compound; space group; system; theory; remark; result
O_i in a-In-Ga-O (In:Ga = 1:1); -; site adopting a peroxide structure at charge 0, where one O sits 1.94 Å from Ga and 2.27 Å from In, and the other 1.89 and 2.07 Å from two Ga, electron chemical potential at the CBM, energies relative to ½O2; HSE06 (relaxed in HSE06); "a learned potential made the glass; not checked against measurements, and a related check on crystals missed; one site in one model"; "defect formation energy, q = 0 0.81 eV; defect formation energy, q = -1 0.64 eV; defect formation energy, q = -2 -0.51 eV"
beta-Ga2O3; C2/m; F on O's site next to Zn on Ga's site, charge 0, on the O site with 3 Ga at 1.84 to 1.94 Å and the Ga site with 4 O at 1.84 to 1.87 Å, atom: O with 2 Ga at 1.81 to 1.88 Å and 1 Zn at 1.87 Å, 1.9 Å from the defect; r²SCAN ΔSCF; such values missed their lab check; "O 1s XPS chemical shift vs. the equivalent site in the defect-free crystal -0.54 eV; O 1s core-level shift with respect to the site-averaged pristine bulk value -0.42 eV; initial-state contribution to the O 1s core-level shift relative to the same site in the perfect crystal -0.54 eV; final-state contribution to the O 1s core-level shift relative to the same site in the perfect crystal 0.00 eV"
osmium monosilicide; Pm-3m; unsupported (111) film with a thickness of 2.97 nm, made, 35 atomic layers thick, Si-terminated top and bottom, current in the [1-21] direction at 300 K; PBEsol + non-self-consistent spin-orbit coupling on rescaled r²SCAN geometries; not checked against measurements; "ballistic conductance per unit width at E − E_F = -0.2 eV 16.0 G₀/nm; ballistic conductance per unit width at E − E_F = -0.1 eV 13.1 G₀/nm; ballistic conductance per unit width at E − E_F = +0.1 eV 10.0 G₀/nm; ballistic conductance per unit width at E − E_F = +0.2 eV 9.38 G₀/nm"
Ga_Ru in a-Ru37Ta37N26; -; unweighted average over sites; RPBE on r²SCAN geometries; "not checked against measurements; a learned potential made the glass; some hops differ from the host atom's; only 1 site gave a value; sites were chosen for an easy hop of the host's atom"; E_bind to an adjacent Ru vacancy (> 0 for attraction) -0.44 eV
CH3CNCH2* → CH3C* + CH2N* on the Al/Cu-terminated θ-CuAl2(101) surface; -; -; harmonic transition-state theory on optB88-vdW//rev-vdW-DF2; the same calculation in rev-vdW-DF2 missed its lab check on barriers; "base-10 logarithm of the forward reaction rate constant in s⁻¹ at 200 °C -0.3; base-10 logarithm of the forward reaction rate constant in s⁻¹ at 300 °C 2.1; base-10 logarithm of the forward reaction rate constant in s⁻¹ at 400 °C 3.7"
a single Ti adatom on Ag(110); -; -; transition-state theory on r²SCAN+rVV10; "this method missed its lab check on barriers; the adatom is metastable, as it's lower once it enters or rearranges the surface"; "single-path hopping rate in the second most favorable direction at 25 °C 4.7e-10 s⁻¹; single-path hopping rate in the second most favorable direction at 100 °C 1.2e-05 s⁻¹; single-path hopping rate in the second most favorable direction at 250 °C 1.4 s⁻¹; single-path hopping rate in the second most favorable direction at 400 °C 850 s⁻¹"
C; Fd-3m; Ge on C's site next to O on C's site, charge -2, Cs symmetry, local vibrational mode: the only one found about its light atoms, mainly a stretch of C-O; r2SCAN; -; "harmonic vibrational wavenumber 1698 1/cm; harmonic wavenumber after ¹⁶O → ¹⁸O isotopic substitution of the defect's oxygen 1652 1/cm; harmonic vibrational frequency with carbon-13 substituted for carbon-12 at a neighbouring site 1.26 Å from the defect's oxygen atom 1668 1/cm"
Ga-Zn-O in the amorphous phase (Ga:Zn at. ratio 1:1); -; "Zn atom (bonded to 4 O; to 5 O without the defect; 2.15 Å from the defect) at an O vacancy (charge +2; the missing O was bonded to 2 Ga and 2 Zn; nearest metals Ga at 1.8 Å, Ga at 2.0 Å, Zn at 2.1 Å, Zn at 2.6 Å and Zn at 3.4 Å)"; LAK on r²SCAN geometries; "such values missed their lab check; a learned potential made the glass"; electric quadrupole interaction constant C_Q(⁶⁷Zn) 25.5 MHz
interstitial H near the interface of Al2O3 on 4H-SiC(0001); -; 4.6 Å into the amorphous Al2O3 from interface 2, the C face, (000-1), of 4H-SiC against Al2O3, bonded to 1 O at charge +1, bonded to 1 O at charge -1; HSE06; "one site in one model; includes a wider rearrangement of the stack; involves a charge that breaks a bond of the interface's own; the H stays a proton, with its electrons on the stack's own atoms; not converged with the cell's size; its depth differs with its charge; this method missed its lab check; includes rebonding"; mass-weighted distortion ΔQ (+1/-1) 13.3 amu^½ Å
zinc-blende gallium monoarsenide; -; vanadium-for-gallium substitution, S = 1 center with charge 0, pseudo-T_d symmetry; r²SCAN on HSE06 geometries; -; "total arsenic spin population -0.23 electrons; total gallium spin population 0.08 electrons; total vanadium spin population 2.14 electrons"
monoclinic ZrO2; P21/c; Cl on O's site next to Sc on Zr's site, charge +2, at a 3-fold site of O, C1 symmetry; r2SCAN; -; "d(Cl–O) at the defect 1.724 angstrom; net integrated spin magnetization 0 μ_B"
uncovered (110) face of molybdenum; -; N atom (bonded to 2 C and Si) of intact adsorbed SiH2(NMe2)2, θ = 0.89 nm⁻²; RPBE ΔSCF on r²SCAN+rVV10 geometries; not checked against measurements; core-level N 1s binding-energy shift (relative to N bonded to 2 C and Si in gaseous SiH2(NMe2)2, after adding the adsorbate-free surface's work function) -1.07 eV
reaction Ir(MeCp)(cod)* → Ir(cyclo[CCH2CH2CHCHCH2CH2CH])(MeCp)* + H* on Ir(111) precovered with 7.4 O per nm²; -; 1.61 nm² cell, cod: 1,5-cyclooctadiene; harmonic transition-state theory on optB88-vdW//rev-vdW-DF2; "the same calculation in rev-vdW-DF2 missed its lab check on clean surfaces' barriers; includes a transfer of charge that depends on the cell, and is probably overstated; may be too fast, as any rise to the separated fragments isn't counted"; "base-10 logarithm of the forward reaction rate constant in s⁻¹ at 200 °C -0.9; base-10 logarithm of the forward reaction rate constant in s⁻¹ at 300 °C 1.5; base-10 logarithm of the forward reaction rate constant in s⁻¹ at 400 °C 3.2"
bixbyite In2O3; Ia-3; Se on O's site, net spin 1 μB at charge +3 and 0 μB at charge +2, in a metastable form at charge +3; r2SCAN; "it has rearranged away from the named sites; one charge is never the lowest (negative U); one charge would lose its carrier to a band; such energies were too low in their lab check"; vertical optical emission energy, conduction band to defect, charge +3 before capture 1.58 eV
wurtzite gallium mononitride; -; arsenic-for-nitrogen substitution paired with a calcium-for-gallium substitution (As(N)–Ca(Ga)), charge +2, spin 1/2, about C1 symmetry, nucleus: N with 4 Ga at 1.94 to 1.97 Å, 3.28 Å from the atom with the most spin; HSE06; -; "smallest-magnitude principal value of the ¹⁴N hyperfine tensor 6.00 MHz; principal component of A(¹⁴N) with the second-largest magnitude 6.03 MHz; principal ¹⁴N hyperfine coupling constant of largest magnitude 16.2 MHz; core spin-polarisation contribution to the ¹⁴N Fermi contact term -3.36 MHz"
WSi2; I4/mmm; V on W's site, rich limits set by the pure elements or spontaneous vacancies, ignoring other compounds; RPBE on r²SCAN geometries; "not checked against measurements; may not be converged with the cell's size"; "solution energy of V under W-rich conditions, relative to bulk V -0.47 eV; solution energy of V under Si-rich conditions, relative to bulk V -1.38 eV"
hafnium(IV) silicate; I41/amd; aluminum-for-silicon substitution paired with an aluminum-for-silicon substitution (Al(Si)–Al(Si)), charge-state-specific ground-state geometry; DD-r²SCAN; "the pair may not be bound; not checked against measurements"; "lowest of the three principal elastic dipole components, charge -2, Fermi level pinned to the VBM (positive = lattice dilation) 12.8 eV; intermediate principal value of the elastic dipole tensor (positive = expansive) for charge state -2, Fermi level at the VBM 12.9 eV; largest principal value of the elastic dipole tensor in charge state -2 with the Fermi level at the VBM (positive for lattice expansion) 28.1 eV"
Ni2Si; Pnma; W on Ni's site, the lowest of the inequivalent sites, rich limits set by the pure elements or spontaneous vacancies, ignoring other compounds; PBEsol on r²SCAN geometries; not checked against measurements; "solution energy of W under Ni-rich conditions, relative to bulk W 1.61 eV; solution energy of W under Si-rich conditions, relative to bulk W 0.68 eV"
1L Al2S2Se (α-In2Se3 prototype, bottom→top S-Al-Se-Al-S); -; in a form that is polar, but stacked as AbBaC, on its own relaxed lattice; r2SCAN; not checked against measurements; energy relative to the polar form -9.69 meV per 5-atom cell
Ga-Zn-O in the amorphous phase (Ga:Zn at. ratio 1:5); -; "O atom (bonded to 1 Ga and 2 Zn; to 1 Ga and 3 Zn without the defect; 3.72 Å from the defect) at an O vacancy holding two H (charge 0; as two H on metals; the missing O was bonded to 4 Zn; nearest metals Zn at 1.6 Å, Zn at 2.1 Å, Zn at 2.1 Å, Zn at 2.7 Å and Zn at 3.5 Å)"; r2SCAN; "not checked against measurements; a learned potential made the glass; includes a lasting rearrangement of the glass; with the core hole its sign may differ"; "initial-state O 1s core-level binding energy shift relative to the O average in the defect-free film -0.23 eV; initial-state oxygen 1s core-electron binding energy minus that of the same atom without the defect -0.31 eV"
ruthenium monosilicide; Pm-3m; (001)[100] shear loading, all other σ_ij = 0; r2SCAN; -; "strain normal to the shear plane at 1.4% shear strain 0.0 %; strain normal to the shear plane at 3.5% shear strain 0.0 %; strain normal to the shear plane at 7% shear strain 0.1 %; strain normal to the shear plane at 10.5% shear strain 0.3 %"
Ga-Zn-O in the amorphous phase (Ga:Zn at. ratio 1:2); -; "O atom (of a hydroxyl; neighbours Zn at 1.87 Å (which has 4 O), Zn at 1.93 Å (4 O); H at 0.972 Å; 0.97 Å from the defect) at interstitial H (charge +1; as a hydroxyl; nearest metals Zn at 2.4 Å, Zn at 2.5 Å, Ga at 2.6 Å, Zn at 2.7 Å and Ga at 3.4 Å)"; r²SCAN ΔSCF; "a learned potential made the glass; includes a lasting rearrangement of the glass; without the cell's charged background, about 0.2 eV higher per unit of positive charge"; core-electron binding energy shift ΔCEBE of O 1s from the O mean in the defect-free film 0.84 eV
monoclinic P21/c Hf0.5Zr0.5O2 co-doped with Sr (6.25%) and Ta (12.5%) on the cation sublattice; -; zero external stress, random alloy modelled by one Hf13Zr13Ta4Sr2O64 SQS; LDA; not checked against measurements; energy difference from the polar Pca2_1 phase, E − E(Pca2_1) -52.8 meV per formula unit
bimolecular gas-phase exchange GaH2(CH3) + AlH3 → GaH3 + AlH2(CH3); -; -; r²SCAN-D4//ωB97X-D3(BJ); not checked against measurements; heat of reaction ΔH at 298 K -13.4 kJ/mol